Computed values

thermal ALD cycle Ir(CH2CHCH2)3/purge/O3/purge/H2/purge for Ir growth on Ir(211), doses: 10 Pa for 2 s then 100 Pa for 10 s then 100 Pa for 10 s, with 5 s purges | a mean-field microkinetic model on optB88-vdW//rev-vdW-DF2 (worse than guessing on published processes) (remark: this model missed its lab check; every site acts as a step edge in the model; the precursor already loosens a ligand as it lands; the model has no sink for the precursor's carbon, so any that stays limits growth; unlimited, CVD-like growth from an endless supply of gas, with solid C favoured) | net Ir deposition per ALD cycle at 200 °C: 440 atoms/nm²